Calculated properties

the barium platinum tin silicide BaPtSnSi2 (I4mm) was studied in r2SCAN, where its ΔEf equals -0.63 eV/atom.
Within r2SCAN+rVV10, BaAl2Se2S2 (Cccm) is found to have a V/N of 27.0 Å3/atom.
the cesium potassium europium antimonide CsKEu2Sb2 (P4mm) was studied in r2SCAN+rVV10, where its ΔEf equals -0.92 eV/atom.
Cs2Fe(SO4)2·6H2O (P21/c) was studied in r2SCAN+U, where its ΔEf equals -1.45 eV/atom.
Within r2SCAN, VW4Ir5 intermetallic (P4/mmm) is found to have a density of states at the Fermi level with spin-orbit coupling of 0.51 per eV per atom and a cohesive energy including spin-orbit coupling of 7.04 eV/atom.
Within r2SCAN, lithium hexatitanate (C2/m) is found to have a shear modulus μ of 41.3 GPa, a Young's modulus E of 113 GPa, a Poisson ratio of 0.37, a crystal density of 3.25 g cm⁻³, a hydrostatic bulk modulus of 138 GPa and a universal anisotropy of 5.4.
Ti3Mn2Co intermetallic (P4/mmm) was studied in r2SCAN, where its N(EF) equals 0.58 per eV per atom.
Rb2La2US6 (C2/m) was studied in r2SCAN+rVV10, where its electron DOS mass mde equals 14 m_0, its effective density of states in the conduction band at 300 K equals 1.3e+21 cm⁻³, its ΔE to next CB (same spin) equals 0.20 eV, its mdh* equals 21 m_0, its Nv at 300 K equals 2.4e+21 cm⁻³ and its spacing between the uppermost valence band and the next one of like spin equals 0.01 eV.
nickel(II) telluride (R-3m) was studied in r2SCAN+rVV10, where its PDOS(EF) of nickel 3d orbitals per eV per atom of Ni equals 0.69, its PDOS(EF) of tellurium 5s orbitals per eV per atom of Te equals 0.022 and its PDOS(EF) of tellurium 5p orbitals per eV per atom of Te equals 0.56.
IrPdIn2 intermetallic (P4/mmm) was studied in r2SCAN, where its real permittivity ε′ at 633 nm equals 1.6 and its imaginary part of the dielectric function at 633 nm equals 15.
Within r2SCAN, CaMgAu2Al intermetallic (I-4m2) is found to have a N(EF) of 0.49 per eV per atom.
VZnGa intermetallic (P4/nmm) was studied in r2SCAN, where its intraband plasma frequency equals 3.55 eV, its rms electron group velocity at EF equals 3.86 ×10⁵ m/s, its ρ0 × λ equals 18.2 ×10⁻¹⁶ Ω m², its ωp,min equals 2.61 eV, its maximum Drude plasma frequency equals 3.93 eV and its ρλ product along the best axis equals 15.4 ×10⁻¹⁶ Ω m².
Within r2SCAN, the palladium copper arsenide Pd4Cu5As (C2/m) is found to have an unscreened free-carrier plasma energy ħω_p of 4.72 eV, a minimum principal-axis bare plasma energy ħω_p,min of 3.56 eV, a plasmonic FOM (−Re ε/Im ε) at 633 nm of 0.49, a solar absorptance of an opaque sample of 35 %, a luminous transmittance T_lum for a 10 nm thin film of 27 % and a spectral width of the hyperbolic regime of 0.00 eV.
Within r2SCAN, the silver manganese sulfide AgMnS2 (C2/m) is found to have a mean Bader charge on silver atoms of 0.37 e, a mean Bader charge on manganese atoms of 1.35 e and a mean Bader charge on sulfur atoms of -0.86 e.
the lanthanum telluride La4Te7 (P-42m) was studied in r2SCAN+rVV10, where its (ρλ)_max (worst transport axis) equals 591 ×10⁻¹⁶ Ω m².
CrNiP (Pnma) was studied in r2SCAN, where its (ρλ)_max (worst transport axis) equals 61.6 ×10⁻¹⁶ Ω m² and its spin polarization of the current equals 72 %.
Within r2SCAN+rVV10, Sn4SiTe6 (Cc) is found to have a computed smallest direct band-gap energy Eg,dir of 0.75 eV and a computed band gap including spin-orbit coupling of 0.57 eV.
the lanthanum palladium germanide La2Pd6Ge (R-3m) was studied in r2SCAN, where its intraband plasma frequency equals 3.78 eV, its rms electron group velocity at EF equals 5.24 ×10⁵ m/s, its ρ0 × λ equals 19.4 ×10⁻¹⁶ Ω m², its ωp,min equals 3.20 eV, its maximum Drude plasma frequency equals 4.74 eV and its ρλ product along the best axis equals 13.2 ×10⁻¹⁶ Ω m².
Within r2SCAN, HfZr5In2 (Pbam) is found to have a mean Bader charge on hafnium atoms of 0.29 e, a mean Bader charge on zirconium atoms of 0.52 e and a mean Bader charge on indium atoms of -1.45 e.
Fe7Al3 intermetallic (C2/m) was studied in r2SCAN, where its K0 equals 151 GPa.
Within r2SCAN+rVV10, the aluminum rhodium bromide Al2RhBr8 (C2/m) is found to have a Bader volume averaged over Al sites of 5.4 Å3, a Bader volume averaged over Rh sites of 16.7 Å3 and a Bader volume averaged over Br sites of 37.4 Å3.
Within r2SCAN, SrAgZn2 (R3m) is found to have a PDOS(EF) of strontium 4d orbitals per eV per atom of Sr of 0.72, a PDOS(EF) of silver 4d orbitals per eV per atom of Ag of 0.044 and a PDOS(EF) of zinc 3d orbitals per eV per atom of Zn of 0.007.
Within r2SCAN+rVV10, the potassium sodium beryllium bromide KNaBeBr4 (P21/m) is found to have an E above hull of 3 meV atom⁻¹, an atomization energy per atom of 3.29 eV/atom and a crystal density of 3.34 g cm⁻³.
Within r2SCAN, Rb3Sr(BO3)2 (P-3m1) is found to have a spin polarization of the current of -100 %.
the zirconium iridium antimonide Zr6IrSb2 (P-62m) was studied in r2SCAN (remark: metallic, and in good metals electrons carry most of the heat), where its bulk-to-shear modulus ratio equals 1.86, its vl equals 5.11 km s⁻¹, its transverse elastic wave velocity vt equals 2.86 km s⁻¹, its average sound velocity equals 3.18 km s⁻¹, its Debye characteristic temperature equals 339 K and its κL,min equals 0.77 W m-1 K-1.
Within HSE06, gamma-Zr(H2PO4)(PO4)·2H2O is found to have a computed bandgap energy of 6.53 eV.
Ti2Co3Si (P63/mmc) was studied in r2SCAN (remark: metallic, and in good metals electrons carry most of the heat), where its bulk-to-shear modulus ratio equals 2.18, its vl equals 7.08 km s⁻¹, its transverse elastic wave velocity vt equals 3.78 km s⁻¹, its average sound velocity equals 4.22 km s⁻¹, its Debye characteristic temperature equals 548 K and its κL,min equals 1.5 W m-1 K-1.
Ba3Pd2Zn9 intermetallic (Immm) was studied in r2SCAN, where its R at λ = 450 nm equals 58 %, its R at λ = 550 nm equals 63 %, its R at λ = 633 nm equals 66 % and its R at λ = 650 nm equals 66 %.
Within r2SCAN, Ti3NiGa2C (Fd-3m) is found to have an absorption cross section per unit volume of a small sphere in water from 400 to 700 nm of 15 μm²/μm³ and an absorption cross section per unit volume of a small sphere in water from 700 to 1350 nm of 4.9 μm²/μm³.
C11H16ClNO2 (P-1) was studied in r2SCAN+rVV10, where its conduction-band effective mass at 10° to the b direction equals 20 m_0 and its electron effective mass at 14° from [1−11] equals 43 m_0.
Zr3Se2 (I4/mmm) was studied in r2SCAN+rVV10, where its mean Bader charge on zirconium atoms equals 0.85 e and its mean Bader charge on selenium atoms equals -1.27 e.
Within r2SCAN+rVV10 shifted to the HSE06 gap, CeNI (P4/nmm) is found to have a long-wavelength limit of the optical refractive index n∞ of 2.73, an electronic dielectric constant of 7.46, a n(589 nm) of 3.28, an optical anisotropy Δn in the long-wavelength limit of 0.225, a birefringence Δn at 589 nm of 0.412 and an energy at which direct absorption first reaches 1 per micrometre of 2.24 eV.